hexagonal PbO (P6₃mc), two-dimensional crystal, 4-layer slab by TASK (remark: doubtful) => EA 1.14 eV